First-principles data

[r2SCAN] cubic ZrO2: ΔH_f = -3.75 eV per atom; vs experiment: ZrO2 (phase not stated): formation enthalpy -1100.6 kJ/mol, or -3.8023 eV/atom (298 K)
[PET-OMat-S (machine-learned potential)] Ga2Al4As3Sb3 (P3m1, trigonal): ΔH_f = -0.24 eV per atom
[PBEsol] CsYMnCl6 (P-31c, trigonal): ΔH_f = -1.91 eV per atom
[SevenNet-0 (machine-learned potential)] W2CoAl3 (R-3m, rhombohedral): ΔH_f = -0.29 eV per atom
[PBEsol] Ba2CuB2O6 (R-3m, rhombohedral): ΔH_f = -2.37 eV per atom
[PBEsol] ordered PbS0.5Te0.5 (Cm, monoclinic): ΔH_f = -0.43 eV per atom
[HSE06] MgNi4Zn3 (P4/mmm): ΔH_f = -0.24 eV per atom
[MACE-MPA-0 (machine-learned potential)] TaSn2Se4Te2 (P3m1, trigonal) (remark: doubtful: it includes the strain energy of another functional's geometry): ΔH_f = -0.19 eV per atom